Computed values

[r2SCAN+rVV10] Fm-3m PaN (110)/Fm-3m CrN (100) interface (remark: this method failed a lab check: work of separation): work of separation = 2.71 J m⁻²
[r2SCAN+rVV10] F-43m TiPtGe(110) on I4/mmm La2O2Te(103): work of separation = 1.47 J m⁻², minimum interfacial distance = 1.93 angstrom, interfacial dipole energy = 1.68 eV